Calculations on CaTa6C3S6 in C2/m with r²SCAN yield a permittivity at 633 nm (ε1) of 7.2 and a permittivity at 633 nm (ε2) of 3.2.

With r²SCAN, we obtain for the barium aluminum germanide Ba3Al2Ge2 in Immm a permittivity at 633 nm (ε1) of 8.0 and a permittivity at 633 nm (ε2) of 15.

With r²SCAN, we obtain for the La-Rh-Ir compound La3Rh7Ir2 in R-3m a permittivity at 633 nm (ε1) of -9.3 and a permittivity at 633 nm (ε2) of 28.

With r²SCAN, we obtain for the lanthanum platinum germanide LaPt2Ge2 in P21/m a permittivity at 633 nm (ε1) of -3.0 and a permittivity at 633 nm (ε2) of 13.

With r²SCAN, we obtain for the uranium aluminum silicide UAl2Si in P4/mmm a permittivity at 633 nm (ε1) of -3.2 and a permittivity at 633 nm (ε2) of 21.

With r²SCAN, we obtain for ordered Sc3CSe1.5S0.5 in C2/m a permittivity at 633 nm (ε1) of 9.8 and a permittivity at 633 nm (ε2) of 3.6.

Calculations on the Nd-Pt compound Nd3Pt2 in R-3 with r²SCAN yield a permittivity at 633 nm (ε1) of -6.5 and a permittivity at 633 nm (ε2) of 19.

Calculations on the magnesium zinc silicide Mg2ZnSi in Amm2 with r²SCAN yield a permittivity at 633 nm (ε1) of 13 and a permittivity at 633 nm (ε2) of 20.